## orthorhombic CeGdNiZn$_3$ intermetallic (space group Pmm2, #25), 1 + 1 superlattice
DFT (PBEsol) results
mean bond length at the Ce site for 14-fold coordination: 3.097 angstrom